First-principles data

ZrW3Tc4 (space group Im-3m) by PBEsol => ΔE_f -0.09 eV per atom
Ti5Ga2C3 (space group R-3m) by r2SCAN => ΔE_f -0.90 eV per atom
AuSiP (space group Cc, No. 9) by r2SCAN+D4 => ΔE_f -0.25 eV per atom
Ba2HgBi2 (space group Immm) by r2SCAN+rVV10 => ΔE_f -0.86 eV per atom
GaF3 (space group R-3c) by r2SCAN => ΔE_f -2.88 eV per atom; vs experiment: formation enthalpy = -1174.9 kJ/mol (298.15 K)
Li2IrN (space group Immm, No. 71) by r2SCAN => ΔE_f -0.45 eV per atom
Li2TiGeO5 (space group Pmn21, No. 31) by r2SCAN => ΔE_f -2.53 eV per atom
KPt2Po3 (space group R-3m) by r2SCAN+rVV10 => ΔE_f -0.44 eV per atom
CaSc2P2 (space group I4/mmm) by r2SCAN => ΔE_f -1.31 eV per atom
ScOBr (space group Pmmn, No. 59) by r2SCAN+rVV10 => ΔE_f -3.08 eV per atom
YCd2SbO6 (space group R3) by r2SCAN => ΔE_f -2.09 eV per atom
Heusler Pd2ZrIn by r2SCAN => ΔE_f -0.75 eV per atom